Calculated properties

At the DFT (r2SCAN) level, Au4In3Sn3 (space group P2/c) shows a mean distance d_avg of the 11 nearest atoms from the Au site of 3.239 Å.